DFT results

## amorphous oxide of In and Zn in the atomic ratio 1:2, In atom (bonded to 5 O at 2.10 to 2.18 Å), quenched, defect-free, sample ID 4
r2SCAN meta-GGA results
remark: such values missed their lab check, which had only other elements; a learned potential made the glass
C_Q(¹¹⁵In): 232 MHz
ηQ: 0.38

## monoclinic HfO2 (P21/c), Si on Hf's site next to Ti on Hf's site, charge +1, spin 1/2, about C1 symmetry, nucleus: Hf with 7 O at 2.05 to 2.23 Å, 3.71 Å from the atom with the most spin
r²SCAN on HSE06 geometries results
remark: a lower, rearranged state exists; the isotropic part lacks core polarization
A_iso(¹⁷⁷Hf): -9.22 MHz
dipolar ¹⁷⁷Hf hyperfine coupling constant T (A∥ = a_iso + 2T): 0.31 MHz

## amorphous HfO2 between TaN(001) electrodes with 4.8 more O per nm², N atom (bonded to 5 Ta at 2.02 to 2.32 Å; 2.3 Å from the defect's centre; 1.4 Å into the electrode from the electrode's outer plane) at interstitial O (3.2 Å into the electrode from the electrode's outer plane) in a stack
r2SCAN meta-GGA results
remark: one small model of the interface; the stack has a lower, rebuilt form; includes a wider rearrangement of the stack
ground-state atoms-in-molecules (AIM) charge on N: -1.66 e

## α-quartz SiO2, fluorine–carbon defect pair (F_O–C_Si), total magnetic moment 1 μB for q = 0 and 0 μB for q = -1, metastable configuration at q = -1
DD-r²SCAN results
remark: it has rearranged away from the named sites; such values missed their lab check
full width at half maximum of the emission band at 0 K for hole capture at charge -1: 0.85 eV